First-principles data

According to DFT-PBEsol, the neutral oxygen interstitial in hexagonal W2TiMoTe8 (P-6m2) (supercell size: 36 atoms) has a density of states within about 0.4 eV of the Fermi level of 0.306 states/eV per atom. According to DFT (LDA), orthorhombic ordered Ta0.75Nb0.25Pd2 (Immm) has a density of states within about 0.4 eV of the Fermi level of 0.597 states/eV per atom. At the DFT-r2SCAN level, tetragonal NbMnPt14 (P4/mmm) shows a density of states within about 0.4 eV of the Fermi level of 0.946 states/eV per atom, a spin polarisation near the Fermi level of 6.46 % and a largest spin moment on one atom of 4.020 μB. According to DFT-r2SCAN, calcium on the scandium site in tetragonal Y4ScAs5 (I4/m) (1/4 substitution) has a density of states within about 0.4 eV of the Fermi level of 0.131 states/eV per atom. At the DFT-PBEsol level, the neutral silicon vacancy (4-fold site) in tetragonal Ba2ZnGa4Si3 (P-4m2) (supercell size: 30 atoms) shows a density of states within about 0.4 eV of the Fermi level of 0.293 states/eV per atom. At the DFT-r2SCAN level, tantalum on the niobium site in tetragonal Nb2MoNi (P4/mmm) (1/16 substitution) shows a density of states within about 0.4 eV of the Fermi level of 0.818 states/eV per atom. According to optB88-vdW, rhombohedral Nb3W4 (R3) has a density of states within about 0.4 eV of the Fermi level of 0.593 states/eV per atom. According to DFT-HSE06, the neutral copper vacancy in tetragonal Ni4CuAl3 (P4/mmm) (supercell size: 32 atoms) has a density of states within about 0.4 eV of the Fermi level of 0.321 states/eV per atom. According to SCAN, the neutral xenon interstitial in hexagonal Yb2Sn (P6_3/mmc) (supercell size: 36 atoms) has a density of states within about 0.4 eV of the Fermi level of 0.198 states/eV per atom. At the DFT-r2SCAN level, tetragonal Sc2TaV5Ru8 (I4/mmm) shows a density of states within about 0.4 eV of the Fermi level of 1.141 states/eV per atom and an energy of mixing from ScV3Ru4 and ScTa3Ru4 in the P4/mmm structure of 5.650 meV/atom. At the r2SCAN+SOC level, Pd7InBi2Te2 (I4/mmm) shows a density of states within about 0.4 eV of the Fermi level of 0.407 states/eV per atom. According to DFT-PBEsol, tetragonal La4SnPb3O4 (I4mm) (remark: doubtful) has a density of states within about 0.4 eV of the Fermi level of 0.271 states/eV per atom. According to HSE03, cubic BaFeO3 has a density of states within about 0.4 eV of the Fermi level of 0.102 states/eV per atom and a largest spin moment on one atom of 3.713 μB. According to rev-vdW-DF2, hexagonal IrAl3 (P6_3/mmc) has a density of states within about 0.4 eV of the Fermi level of 0.221 states/eV per atom. At the DFT-PBEsol level, a neutral barium self-interstitial in tetragonal BaMg4Ge3 (P4/mmm) (supercell size: 32 atoms) shows a density of states within about 0.4 eV of the Fermi level of 0.217 states/eV per atom. According to r2SCAN-L, tetragonal ScAg2Sb (P4/mmm) has a density of states within about 0.4 eV of the Fermi level of 0.302 states/eV per atom. According to DFT-r2SCAN, copper on the cobalt site in tetragonal Fe3Co4Ge (P4/mmm) (1/16 substitution) has a density of states within about 0.4 eV of the Fermi level of 0.338 states/eV per atom, a spin polarisation near the Fermi level of -10.80 %, a net spin moment of the cell of 61.22 μB and a largest spin moment on one atom of 3.157 μB. According to optB88-vdW, rhombohedral HfW2C2 (R-3m) has a density of states within about 0.4 eV of the Fermi level of 0.424 states/eV per atom. At the optPBE-vdW level, aluminum on the chromium site in AlB2-type chromium diboride (25% Al doping) shows a density of states within about 0.4 eV of the Fermi level of 0.477 states/eV per atom, a spin polarisation near the Fermi level of 26.85 %, a net spin moment of the cell of 3.791 μB and a largest spin moment on one atom of 1.291 μB. According to optPBE-vdW, inverse Heusler Mn2CoSb has a density of states within about 0.4 eV of the Fermi level of 0.836 states/eV per atom, a spin polarisation near the Fermi level of 73.64 % and a largest spin moment on one atom of 3.017 μB. According to HISS, nickel on the platinum site (11-fold site) in tetragonal HfPt5Al (P4/mmm) (1/20 substitution) has a density of states within about 0.4 eV of the Fermi level of 0.224 states/eV per atom. At the DFT-PBEsol level, the neutral fluorine vacancy (site 1 of 3) in monoclinic AgRhF5 (C2/c) (supercell size: 28 atoms) shows a density of states within about 0.4 eV of the Fermi level of 0.644 states/eV per atom, a spin polarisation near the Fermi level of -43.06 %, a net spin moment of the cell of 4.983 μB and a largest spin moment on one atom of 0.728 μB. According to r2SCAN+rVV10, tetragonal dizirconium silicide (I4/mcm) has a density of states within about 0.4 eV of the Fermi level of 0.511 states/eV per atom. At the HISS level, the neutral tin vacancy in orthorhombic Y5Ni2Sn (Fmmm) (supercell size: 32 atoms) shows a density of states within about 0.4 eV of the Fermi level of 0.770 states/eV per atom.